Simulation summary

Ca$_5$BaO$_6$ (C2/m), +3% biaxial strain in the (001) plane by hybrid DFT (HSE06) -> longest distance from Ca to its first shell of neighbours 2.571 Å, strain normal to the (001) plane -1.804 %
PbCaBa (Pnma), -1.5% biaxial strain in the (100) plane by DFT (r2SCAN) -> longest distance from Ca to its first shell of neighbours 3.319 Å, strain normal to the (100) plane 0.957 %